Calculated properties

crystal & system & theory & remark & base-10 logarithm of the per-site net rate in s⁻¹ at 150 °C, assuming no competing reactions & base-10 logarithm of the per-site net rate in s⁻¹ at 250 °C, assuming no competing reactions & base-10 logarithm of the per-site net rate in s⁻¹ at 350 °C, assuming no competing reactions \\
\hline
a-HfO₂ with a surface OH coverage of 6.7 per nm² & reaction [C4H7O2]* + Hf(NMe2)4 → NMe2* + [C4H7O2]Hf(NMe2)3* (Hf(NMe2)4 = tetrakis(dimethylamido)hafnium) at a full inhibitor layer of butanoic acid (bound by nPrCOOH + OH* → C4H7O2* + H2O; 5.0 per nm²), 1.19 nm² supercell, gas pressure 10 Pa & transition-state theory on optB88-vdW//r2SCAN+rVV10 & not checked against measurements; from a constrained structure, not a true saddle; one patch of a glass that a learned potential made; the final products' energy is unknown; with estimated vibrations & -38.2 & -32.4 & -28.4 \\